First-principles data

FeTlI₃ [No. 62] by r2SCAN+U+rVV10 shifted to the HSE06 gap → index of refraction for a-polarized light (589 nm) 2.48, nb(589 nm) 2.45, n (E ∥ c, λ = 589 nm) 2.52
Ga₄CdAs₄S [No. 160] by r2SCAN shifted to the HSE06 gap → ordinary-ray index of refraction at a wavelength of 589 nm 3.53, n (E ∥ c, λ = 589 nm) 3.49
PaScMnO₆ [No. 149] by r2SCAN+U shifted to the HSE06 gap → ordinary-ray index of refraction at a wavelength of 589 nm 2.37, n (E ∥ c, λ = 589 nm) 2.36
Li4VBr6F [Cm] by r2SCAN+U+rVV10 shifted to the HSE06 gap → refractive index at 589 nm at 12° to the c axis 1.87, refractive index for 589 nm light polarised at an angle of 12° to the b-axis 1.87, refractive index at 589 nm nearly normal to the bc plane 1.89
C₁₂H₁₄CuN₄O₄ [No. 43] by r2SCAN+rVV10 shifted to the HSE06 gap → index of refraction for a-polarized light (589 nm) 1.70, nb(589 nm) 1.67, n (E ∥ c, λ = 589 nm) 1.63
CoNa₂KO₄ [No. 121] by r2SCAN+U shifted to the HSE06 gap → ordinary-ray index of refraction at a wavelength of 589 nm 2.35, n (E ∥ c, λ = 589 nm) 1.96
FeLuRbS₃ [No. 11] by r2SCAN+rVV10 shifted to the HSE06 gap → refractive index for 589 nm light polarised at an angle of 16° to the b-axis 0.06, real part of the refractive index at 589 nm with the electric field 31° off the a axis 2.08, refractive index at 589 nm at 52° to the c axis 2.66
C₁₂H₉Br₂IN₂Zn [No. 2] by r2SCAN+rVV10 shifted to the HSE06 gap → real part of the refractive index at 589 nm with the electric field 17° off the a axis 1.73, refractive index for 589 nm light polarised at an angle of 31° to the b-axis 2.00, refractive index at 589 nm at 39° to the c axis 2.65
Rb2Ca2BiAs [P4mm] by r2SCAN shifted to the HSE06 gap + SOC → ordinary-ray index of refraction at a wavelength of 589 nm 3.07, n (E ∥ c, λ = 589 nm) 3.22
Pa₂LiRb₃Te₆ [No. 12] by r2SCAN+rVV10 shifted to the HSE06 gap → refractive index along c* at a wavelength of 589 nm 2.29, nb(589 nm) 2.46, index of refraction for a-polarized light (589 nm) 2.46
scheelite-type potassium pertechnetate by r2SCAN shifted to the HSE06 gap → ordinary-ray index of refraction at a wavelength of 589 nm 1.98, n (E ∥ c, λ = 589 nm) 1.97
CsBrF4 [C2/c] by r2SCAN shifted to the HSE06 gap → n (E ∥ c, λ = 589 nm) 1.55, nb(589 nm) 1.59, n(589 nm) for E ⊥ bc 1.72
TcNaRbBr₆ [No. 163] by r2SCAN+rVV10 shifted to the HSE06 gap → ordinary-ray index of refraction at a wavelength of 589 nm 2.01, n (E ∥ c, λ = 589 nm) 2.00
C16H12Cd3N2O16 [P-1] by r2SCAN+rVV10 shifted to the HSE06 gap → real part of the refractive index at 589 nm with the electric field 23° off the a axis 1.60, refractive index at 589 nm at 17° to the c axis 1.89, refractive index for 589 nm light polarised at an angle of 27° to the b-axis 1.91
SnScAuSe₃ [No. 62] by r2SCAN+rVV10 shifted to the HSE06 gap → index of refraction for a-polarized light (589 nm) 4.44, nb(589 nm) 3.79, n (E ∥ c, λ = 589 nm) 4.33
Sn2GeS4 [P21/c] by r2SCAN+rVV10 shifted to the HSE06 gap → nb(589 nm) 3.04, real part of the refractive index at 589 nm with the electric field 8° off the a axis 3.04, index of refraction at 589 nm almost perpendicular to the ab-plane 3.15